Crystal	Symmetry	Theory	Wire-grid extinction ratio at 248 nm [dB]	Wire-grid transmittance at 248 nm [%]
Mn1 Pd4	I4/m, No. 87	Meep, on r2SCAN	20.5	45